[r2SCAN meta-GGA] As3 B4 In4 P2 Sb3 (Fmm2, orthorhombic): computed VBM–CBM gap = 0.00 eV
[r2SCAN+SOC] La5 Sb6 Y1 (C2/m, monoclinic): computed VBM–CBM gap = 0.00 eV
[HSE06 hybrid DFT] BaSr2In3Sn3H3 (R3): computed VBM–CBM gap = 0.85 eV
[HSE06 hybrid DFT] As1 Ba1 P1 Sb1 (C2, monoclinic): computed VBM–CBM gap = 0.00 eV